Simulation summary

DFT-r2SCAN predicts that CaAgGa (Imm2) has a mean atomic volume of 21.8 Å³/atom.
r²SCAN shifted to the HSE06 gap predicts that Li8PuO6 (R-3) has a n(E ⊥ c) at 589 nm of 1.74 and a refractive index along the c axis at 589 nm of 1.81.
r²SCAN + SOC predicts that AgAuS (P21/m) has a valence-band spin splitting of 0.00 meV, a spin-splitting coefficient αVB of 0.00 eV Å, a magnitude of the conduction-band spin splitting of 0.00 meV and a spin-splitting coefficient α for conduction electrons of 0.00 eV Å.
r²SCAN+U gives Rb2NaPuOF5 (I4mm) a magnetic moment per atom of 0.40 μB/atom.
DFT-r2SCAN predicts that LaAsO3 (P21/c) has a modulus of rigidity of 40.5 GPa, a Young's modulus of 104 GPa, a Poisson's coefficient ν of 0.29, a volumetric mass density of 5.74 g cm⁻³, a bulk modulus (K) of 76.4 GPa and an elastic anisotropy (universal index) of 1.2.
DFT-r2SCAN predicts that FeUSe3 (Cmcm) has a nearest-neighbour bond length d(Fe–Se) of 2.51 Å and a nearest-neighbour bond length d(U–Se) of 2.90 Å.
r²SCAN+U gives Ba2CoNpO6 (Fm-3m) a nearest-neighbour bond length d(Np–O) of 2.07 Å, a nearest-neighbour bond length d(Co–O) of 2.11 Å and a nearest-neighbour bond length d(Ba–O) of 2.95 Å.
DFT-r2SCAN predicts that La2Ni3CuP4 (P-4m2) has a bulk elastic modulus of 131 GPa.
DFT-r2SCAN predicts that Zn2InRuO6 (C2/c) has an elastic tensor component C11 of 192 GPa, an elastic tensor component C12 of 113 GPa, an elastic tensor component C13 of 114 GPa, an elastic tensor component C22 of 252 GPa, an elastic tensor component C23 of 129 GPa and an elastic tensor component C33 of 298 GPa.
r²SCAN+U gives Na2USnCl8 (P2/m) an energy above hull (E_hull) of 39 meV/atom and a volumetric mass density of 3.23 g cm⁻³.
DFT-r2SCAN predicts that Hf2RhIn (P4/mmm) has an orbital-resolved DOS at EF for Hf 5d (eV⁻¹ per Hf atom) of 0.90, an orbital-resolved DOS at EF for Rh 4d (eV⁻¹ per Rh atom) of 0.47, an orbital-resolved DOS at EF for In 5s (eV⁻¹ per In atom) of 0.028 and an orbital-resolved DOS at EF for In 5p (eV⁻¹ per In atom) of 0.18.
DFT-r2SCAN predicts that SrS2 (strontium disulfide) (I4/mcm) has an electron effective mass in the ab plane of 0.43 mₑ and an electron effective mass me* along the c direction of 1.7 mₑ.